formula & system & method & remark & hydrogen absorption energy E_abs referenced to gas-phase 1/2 H₂ (negative values are exothermic) [eV] & E_rel with respect to H_ads [eV] \\
\hline
H absorbed interstitially just under the (111) surface of Rh & 1.8 H atoms/nm², most stable site up to 2.15 Å deep & r2SCAN+rVV10 on rescaled rev-vdW-DF2 geometries & the same calculation in rev-vdW-DF2 missed its lab check on pure metals; the slab may have a lower magnetic state & 0.16 & 0.79 \\